| Formula | Space group | Functional | Calculated band gap [eV] |
|---|---|---|---|
| GaY2La | P4/mmm, tetragonal | rev-vdW-DF2 | 0.00 |